We ran r2SCAN+rVV10 on the reaction Mg-O + NH3 → Mg-NH2 + H-O of one molecule with one Mg-O bond in amorphous phase of CaMgSi2O6 (at one 2.01 Å bond picked for a low transition state, with the attacked Mg bonded to 4 O, and the leaving O to 1 Si, 2 Mg and 1 Ca at angles of 87°, 113° and 126° to the bond, at the transition state) (remark: a learned potential made the glass; other bonds change too) and found that its leaving-group distance d(Mg–O_lg) at the attacked Mg is 3.15 Å, its d(Mg–N) between the attacked atom and the N from the molecule is 2.04 Å, its d(N_molecule–H_transferred) is 1.75 Å and its internuclear distance r from the migrating H to the leaving-group O is 0.99 Å.